PbBi6S4 [R-3m]
functional: r²SCAN
density: 7.90 g cm⁻³
formation energy ΔE_cp relative to the most competing phases: 34 meV per atom
atomisation energy per atom: 2.86 eV atom⁻¹
total density of states (TDOS) at E_F: 0.10 per eV per atom

Mg5Al16O3 [I4mm, No. 107]
functional: r²SCAN
density: 2.76 g cm⁻³
formation energy ΔE_cp relative to the most competing phases: 76 meV per atom
atomisation energy per atom: 3.78 eV atom⁻¹
total density of states (TDOS) at E_F: 0.28 per eV per atom

Li2SnSe2Cl2 [P-3m1]
functional: r²SCAN
density: 3.64 g cm⁻³
formation energy ΔE_cp relative to the most competing phases: 32 meV per atom
atomisation energy per atom: 3.34 eV atom⁻¹

ordered MnGe0.25Si0.75 [R3, No. 146]
functional: r²SCAN
density: 6.40 g cm⁻³
formation energy ΔE_cp relative to the most competing phases: 70 meV per atom
atomisation energy per atom: 4.09 eV atom⁻¹
total density of states (TDOS) at E_F: 0.29 per eV per atom

RbZnCl3 [Pnma, No. 62]
functional: r²SCAN+rVV10
density: 3.49 g cm⁻³
atomisation energy per atom: 3.09 eV atom⁻¹

Cu3VO4 [C2, No. 5], no spin
functional: r²SCAN+U
density: 5.42 g cm⁻³

distorted rutile MoO2
functional: r²SCAN
density: 6.46 g cm⁻³
formation energy ΔE_cp relative to the most competing phases: -106 meV per atom
atomisation energy per atom: 5.87 eV atom⁻¹
total density of states (TDOS) at E_F: 0.16 per eV per atom
observed: density 6.46 g/cm³ (tugarinovite), cohesive energy 5.9898 eV per atom (monoclinic, 0 K)

Cs2WO3S [P-3, No. 147]
functional: r²SCAN
density: 4.65 g cm⁻³
formation energy ΔE_cp relative to the most competing phases: 37 meV per atom
atomisation energy per atom: 5.03 eV atom⁻¹

U2Mo [P6/mmm]
functional: LDA
density: 18.31 g cm⁻³
formation energy ΔE_cp relative to the most competing phases: 26 meV per atom
total density of states (TDOS) at E_F: 1.32 per eV per atom

Sc3S4 [C2/m, No. 12]
functional: r²SCAN+rVV10
density: 3.07 g cm⁻³
formation energy ΔE_cp relative to the most competing phases: 47 meV per atom
atomisation energy per atom: 5.74 eV atom⁻¹
total density of states (TDOS) at E_F: 0.38 per eV per atom

Ba2PtO3 [Immm]
functional: r²SCAN
density: 8.12 g cm⁻³
formation energy ΔE_cp relative to the most competing phases: -14 meV per atom
atomisation energy per atom: 5.23 eV atom⁻¹

RbBaP [P-421m]
functional: r²SCAN+rVV10
density: 3.43 g cm⁻³
formation energy ΔE_cp relative to the most competing phases: 72 meV per atom
atomisation energy per atom: 3.03 eV atom⁻¹

BiZn(OH)Te2·3H2O [Cm, No. 8]
functional: optB86b-vdW
density: 4.47 g cm⁻³
formation energy ΔE_cp relative to the most competing phases: 49 meV per atom

CaAl9Bi2Sb7Te [R3m, No. 160]
functional: r²SCAN
density: 4.60 g cm⁻³
atomisation energy per atom: 3.30 eV atom⁻¹

Rb2PdAs2 [Cmcm]
functional: r²SCAN+rVV10
density: 4.73 g cm⁻³
formation energy ΔE_cp relative to the most competing phases: -79 meV per atom
atomisation energy per atom: 3.05 eV atom⁻¹

Si2O3(CN2) [R32, No. 155]
functional: r²SCAN+rVV10
density: 1.64 g cm⁻³
formation energy ΔE_cp relative to the most competing phases: 135 meV per atom
atomisation energy per atom: 6.23 eV atom⁻¹